Simulation summary

[r2SCAN ΔSCF on r2SCAN+rVV10 geometries] bare Cu(111), Fe atom (in C4FeO4; bonded to 4 C, and to 3 Cu of the surface) of reacted Fe(CO)5 (split into C4FeO4 (on Cu) and CO (on Cu)), coverage 1.14 per nm² (remark: its lab check passed, but had no case like this; its calibration, in a metal, may not carry over; other products may be lower; less sure for a transition metal in a compound): Fe 2p3/2 core-level binding energy relative to E_F (calibrated against one experimental peak) = 707.96 eV